Computed values

According to r²SCAN, La$_{4}$PdCu (P4/mcc) has an atomic volume of 29.1 Å³/atom.
At the r²SCAN level, Rb$_{2}$NaInCl$_{6}$ (Fm-3m) shows a r2SCAN band gap without spin-orbit coupling of 3.87 eV.
According to r2SCAN shifted to the HSE06 gap, CsS$_{2}$O$_{4}$ (P2$_{1}$/c) has an index of refraction at 589 nm for light polarized 19° from the c-axis of 1.63, a refractive index along the b axis at 589 nm of 1.69 and a refractive index for 589 nm light polarised at an angle of 10° to the a-axis of 1.72.
At the r²SCAN level, ZrNiIrIn (F-43m) shows a K/μ of 3.18, a compressional wave velocity of 4.70 km/s, a shear wave velocity of 2.21 km/s, a v$_{m}$ of 2.49 km/s, a Debye temperature of 291 K and a minimal lattice thermal conductivity (k$_{min}$) of 0.78 W/m·K.